Within r²SCAN+rVV10, amorphous Si21Ge12Te38Se29 (remark: a learned potential made the glass; this method failed its lab check; its conductivities tend to be low) is found to have a Allen-Feldman thermal conductivity (600 K) of 0.120 W/(m K).
Within r²SCAN+rVV10, amorphous Hf20La7.3Si7.3O65.5 (remark: a learned potential made the glass; this method failed its lab check; its conductivities tend to be low) is found to have a Allen-Feldman thermal conductivity (600 K) of 0.835 W/(m K).